DFT results

K2NiBr5 (space group P4/mmm) by r²SCAN+U+rVV10 => net magnetic moment 0.00 μB per atom
La4PdTe3 (space group P2/c) by r²SCAN+rVV10 => theoretical band gap 0.00 eV
GeVTe3 (space group R-3) by r²SCAN+rVV10 => states at the Fermi level 0.093 per eV per atom
Ti3ZnAl2 (space group Cmmm) by DFT-r2SCAN => states at the Fermi level per eV per atom of its element (Ti 3d) 0.49, states at the Fermi level per eV per atom of its element (Zn 3d) 0.014, states at the Fermi level per eV per atom of its element (Al 3p) 0.13
Hf2AlSi (space group Amm2) by DFT-r2SCAN => colour CIELAB (L*) 74, colour CIELAB (a*) -1, colour CIELAB (b*) 1, colour CIELAB (C*) 1
RaAgTeF (space group P4/nmm) by r²SCAN+rVV10 => field gradient Vzz (F) -0.33 ×10²¹ V/m², field gradient's asymmetry (F) 0.00
K4PaTa3O12 (space group Im-3m) by DFT-r2SCAN => nearest neighbours (Ta–O) 1.95 Å, nearest neighbours (Pa–O) 2.14 Å, nearest neighbours (K–O) 2.89 Å
V2Pd9Sn (space group P4/mmm) by DFT-r2SCAN => formation energy -0.34 eV per atom